| Crystal | Symmetry | Case | Method | Remark | Conduction-band effective mass [m0] |
|---|---|---|---|---|---|
| InAlO3 | C2/m | +4.5% uniaxial strain along [001] | DFT-PBEsol | - | 0.28 |
| YIn2Al2N5 | Cm, #8 | - | rev-vdW-DF2 | - | 0.22 |
| SnSSe | P-3m1, #164 | +0.5% biaxial strain parallel to (0001) | PBE+D3(BJ) | - | 0.32 |
| ScIn2GaO6 | R3 | - | vdW-DF2 | - | 0.28 |
| W3MoSe8 | Pmm2, #25 | -0.75% biaxial strain parallel to (010) | vdW-DF | doubtful | 0.77 |
| hafnium tetrachloride | P2/c, #13 | - | DFT (r2SCAN) | - | 2.52 |
| GaAl2N3 | Immm, #71 | - | DFT (r2SCAN) | - | 0.38 |
| SnSiO4 | C2 | - | DFT (r2SCAN) | - | 0.62 |